Computed values

Q: What does r2SCAN ΔSCF on r2SCAN+rVV10 geometries give for a surface Ti atom (bonded to 6 O; 1.4 Å below the adsorbate-free surface's top heavy atom) beside the adsorbed product of the step O-H* + Ti(OEt)4 → O-Ti(OEt)3* + EtOH on hydroxylated anatase TiO2(001), with 4.7 terminal OH per nm² (coverage 0.78 per nm²) (remark: its lab check passed, but had no case like this; the real surface's full reconstruction is left out; the product may have lower forms; less sure for a transition metal in a compound)?
A: The Ti 2p3/2 BE shift from the substrate signal is -0.39 eV, the initial-state contribution to the Ti 2p3/2 core-level shift relative to the substrate peak is -0.58 eV and the final-state contribution to the Ti 2p3/2 core-level shift relative to the substrate peak is 0.19 eV.